Computed values

crystal, space group, case, method, remark, result
gas-phase dissociation CaMe → Ca + CH3, -, -, B2GP-PLYP-D3(BJ)//ωB97X-D3(BJ), not checked against measurements, 0 K bond dissociation energy 1.36 eV
cubic boron arsenide, -, "vacancy–vacancy complex (Vac_As–Vac_B), lowest-energy structure taken separately for each charge", HSE, not checked against measurements, "formation energy change ΔE_form at the VBM for defect charge +1 and a -1.5% hydrostatic change in cell volume 11 meV; formation energy change ΔE_form at the VBM for defect charge +1 and a +1.5% hydrostatic change in cell volume -29 meV; ΔE_f at +2% biaxial strain in the (001) plane, lowest-energy defect orientation, q = +1, E_F = E_VBM 52 meV; formation energy at +1% strain under [110] uniaxial stress relative to the unstrained crystal, charge state +1, energetically most favourable orientation, Fermi level at the valence band maximum 15 meV"
hydroxylated monoclinic HfO2 (-111) facet with 2.3 terminal OH and 2.3 μ-OH groups per nm², -, "Cl atom (bonded to Si; one of 3 alike) of intact adsorbed Si2Cl6, adsorption density 0.76 nm⁻²", HSE06 ΔSCF on r2SCAN+rVV10 geometries, "its lab check passed, but had no case like this; partly dissociated, with a bond stretched by over 18%; at best metastable, as a reacted form is lower", binding energy E_b of the chlorine 2p3/2 level with respect to the vacuum level of the surface without adsorbates (calibrated to one measured line) 204.54 eV
alpha-quartz SiO2, P3221, "Zr on Si's site next to interstitial O, charge +2, spin 1, about C1 symmetry, nucleus: O with 2 Si at 1.57 to 1.65 Å, 3.31 Å from the atom with the most spin", HSE, -, oxygen-17 hyperfine interaction tensor eigenvalue closest to zero -1.94 MHz; intermediate-magnitude principal value of the ¹⁷O hyperfine tensor -2.10 MHz; ¹⁷O HFC principal value A_ii (greatest in magnitude) -6.11 MHz; core-polarisation term of the isotropic ¹⁷O HFCC 0.84 MHz
one Pt atom filling a single Ru vacancy 1.3 Å beneath the Al-terminated (100) facet of RuAl, -, -, r2SCAN+rVV10 on rescaled rev-vdW-DF2 geometries, the same calculation in rev-vdW-DF2 missed its lab check on pure metals, "E_sub (Pt replacing Ru, solid Pt and Ru as references) -0.97 eV; ΔE_seg (this site minus the equivalent site at 4.3 Å depth) 0.54 eV"
"step Al(N(CH3)2)* → Al* + N(CH3)2* on the (110) face of IrAl, Al/Ir-terminated", -, -, r2SCAN+rVV10//rev-vdW-DF2, this method puts whole depositions too far uphill, "energy change of the surface reaction, each species adsorbed on its own 0.92 eV"
"vacant O site with 2 N occupying 2 adjacent O sites, near the amorphous Al2O3/amorphous InGaZnO4 interface", -, at a depth of 0.4 Å in amorphous Al2O3 from interface 2, r²SCAN, one site in one model; includes a wider rearrangement of the stack; an unsure charge correction; a lower structure may be missing; a nearby site is lower; a lower state of another sort isn't counted; not checked against measurements, "passivation energy relative to N2 and O2 molecular reservoirs (negative = exothermic), E_F at midgap of amorphous InGaZnO4 6.37 eV"
non-crystalline Al2O3 with 7.2 surface OH groups per square nanometer, -, "reaction O-H* + MoCl5 → O-MoCl4* + HCl at a full inhibitor layer of (dimethylamino)trimethylsilane (bound by SiMe3(NMe2) + H* → SiC3H9* + C2H7N; 2.7 per nm²), 1.11 nm² periodic slab model", HSE06-D3(BJ)//r2SCAN+rVV10, not checked against measurements; one patch of a glass that a learned potential made; the slab has a lower form, "energy of the transition state with respect to the separated reactants 0.38 eV; reaction barrier from the adsorbed state 1.21 eV; ΔE_TS, inhibited minus uninhibited surface, each at its best site 1.82 eV; final-state energy with products adsorbed, relative to reactants at infinite separation -0.06 eV; energy of the separated products relative to the separated reactants -0.57 eV"
splitting of Mo(CH3)Cl2* into co-products MoCl2* and CH3* on the (110) face of molybdenum, -, -, r2SCAN+rVV10//rev-vdW-DF2, the same calculation in rev-vdW-DF2 missed its lab check, activation energy (E_a) relative to the adsorbed reactant state 0.04 eV
gaseous InBr3(CO)⁻, -, "doublet, in loosely held pieces, anion of: tribromo(carbonyl)indium", ωB97X-D3(BJ), -, In-Br distance (min.) 2.570 Å; distance between In and C 3.782 Å
amorphous hydrogenated silicon carbide (a-SiC:H) containing 42 at.% hydrogen (Si40C44H60 model), -, "one Ar atom, guest in the most stable position of one cell, its centre 2.3 Å from the nearest atom of the empty glass, nearest guest–host pair Ar–H at 2.39 Å", rev-vdW-DF2 on r2SCAN+rVV10 geometries, not checked against measurements; the glass is a bond-switching model, "solution energy E_sol (gas-phase reference, negative = bound) 0.12 eV"
amorphous InGaZnO4 of low density (5.24 g/cm³), -, "O atom (bonded to 1 In and 2 Zn at 1.89 to 2.08 Å), defect-free, quenched sample 6", r2SCAN with semicore states, such values missed their lab check; a learned potential made the glass, NQCC C_Q for ¹⁷O 5.29 MHz
BH2 on Cl-precovered Rh(111) (4.0 Cl/nm²), -, periodic surface cell of 1.01 square nanometres, rev-vdW-DF2, this method missed its lab check on clean surfaces, reaction energy of formation from gaseous BH3 and gaseous H2 -2.08 eV; change in adsorption energy relative to the clean surface (positive = weaker binding) 0.21 eV
amorphous gallium-zinc oxide (2:1 Ga:Zn), -, "O atom (bonded to 2 Ga and 1 Zn at 1.81 to 2.07 Å), defect-free, melt-quenched sample 2", HSE06 on r2SCAN geometries, such values missed their lab check; a learned potential made the glass, NQCC C_Q for ¹⁷O 5.60 MHz
amorphous In-Ga-Zn-O (In:Ga:Zn = 2:1:1), -, "In atom (bonded to 6 O; 3.75 Å from the defect) at an O vacancy holding two H (charge +2; as one H on metal and a hydroxyl; the missing O was bonded to 3 In; nearest metals In at 1.9 Å, In at 2.1 Å, In at 2.3 Å, In at 3.1 Å and Ga at 3.3 Å)", r²SCAN, "not checked against measurements; a learned potential made the glass; without the cell's charged background, about 0.2 eV higher per unit of positive charge; with the core hole its sign may differ", "In 1s binding energy shift in the initial-state approximation, relative to the In mean in the pristine film -0.29 eV; ΔE_B(In 1s, initial state) with respect to the same site in the defect-free cell 0.31 eV"
bare Ir(111), -, "ordered monolayer of the carboxylic acid C19H38O2 (R-COOH → RCOO* + ½ H2, R = octadecyl), 4.49 molecules per nm², 2 per cell", BEEF-vdW on rev-vdW-DF2 geometries, this kind of calculation missed its lab check; such changes were mostly too negative, change in work function after coating (Δφ) -1.85 eV